Calculated properties

NpNbO4 [C2/c] by r²SCAN shifted to the HSE06 gap => computed offset of the absorption onset above the band gap 0.02 eV, direct optical absorption onset E_onset at 10 μm⁻¹ 1.84 eV, direct-transition absorption coefficient α(589 nm) 23 per μm, photovoltaic efficiency limit of a 0.5 μm film from direct optical transitions 27.4 %
B4PtY [I4/mmm, no. 139] by r²SCAN => ΔE_f -0.67 eV/atom
Co2AgZn9 [P4/mmm] by r²SCAN => average volume per atom 13.4 Å3/atom
Ba2Ga3Zn2 [C2/m, no. 12] by r²SCAN => stiffness coefficient c11 70.5 GPa, stiffness coefficient c12 14.9 GPa, stiffness coefficient c13 18.0 GPa, stiffness coefficient c22 83.6 GPa, stiffness coefficient c23 21.2 GPa, stiffness coefficient c33 74.0 GPa
GaNb8 [Fmmm, no. 69] by r²SCAN => N_4d(E_F) of Nb in states/(eV·Nb atom) 0.83, N_4s(E_F) of Ga in states/(eV·Ga atom) 0.035, N_4p(E_F) of Ga in states/(eV·Ga atom) 0.26
Ti(SeO3)2 [P21/c] by r²SCAN => E(VB) − E(VB−1) 0.00 eV
Cl8CoNa6 [R-3m, no. 166] by r²SCAN+U => maximum local spin magnetic moment μ_spin within a sphere 2.70 μB
BFeNi [Ima2, no. 46] by r²SCAN => shear modulus 107 GPa, Young's modulus 281 GPa, Poisson's ratio ν 0.31, density ρ 7.80 g/cm^3, bulk modulus (K) 251 GPa, universal anisotropy index A^U 0.27
Ag3S8Zr3 [R-3m, no. 166] by r²SCAN => average volume per atom 22.3 Å3/atom
C18H15AgN4O4 [P-1, no. 2] by HSE06 => computed electronic band gap 4.26 eV
NiO2Pt [R-3m, no. 166] by r²SCAN+U => N_3d(E_F) of Ni in states/(eV·Ni atom) 0.19, N_5d(E_F) of Pt in states/(eV·Pt atom) 0.56, N_2p(E_F) of O in states/(eV·O atom) 0.27
CaCdCl5Rb [C2/c, no. 15] by r²SCAN+rVV10 => nearest-neighbour bond length d(Cd–Cl) 2.46 angstrom, nearest-neighbour bond length d(Ca–Cl) 2.63 angstrom, nearest-neighbour bond length d(Rb–Cl) 3.20 angstrom